formula  symmetry  functional  result
TiFeBe4  P-3m1  r2SCAN  volume per atom 10 Å^3/atom
Ba2Fe3O7  R3m  r2SCAN+U  ρ_calc 4.10 g/cm3; energy relative to competing phases 63 meV atom⁻¹